Computed values

Compound	Case	Theory	Remark	Infrared intensity per cell for polarization perpendicular to the surface [km/mol]
alpha-cristobalite SiO2 (101) surface carrying 4.9 × 10¹⁴ single silanols/cm²	band of the Si-O stretch of OH bonded to Si (the lower in wavenumber of 2 such; one mode per cell) at the reacting site after the step Mg-O-H* + Hf(NMe2)4 → Mg-O-Hf(NMe2)3* + HNMe2 (earlier: MgCp2 binds at O-H and loses Cp as CpH, then H2O replaces the grafted group's Cp with OH, releasing CpH), slab model with a cell area of 1.6 nm²	rev-vdW-DF2	not checked against measurements; the product may have lower forms	56